Computed values

- rhombohedral Ti<sub>3</sub>Ag<sub>3</sub>Pt<sub>2</sub> (#166), m/n superlattice, m = 2, n = 2: vdW-DF-cx (remark: doubtful) DOS near E<sub>F</sub> (about ±0.4 eV) 0.999 states/eV per atom
- tetragonal W<sub>2</sub>IrCo (#123): PET-OMat-S (machine-learned potential) volume per atom 14.2 Å³/atom